KCaI2Br (space group #63)
functional: mBEEF
energy of mixing from KCaBr3 and KCaI3 in the Cmcm structure: -2.873 meV/atom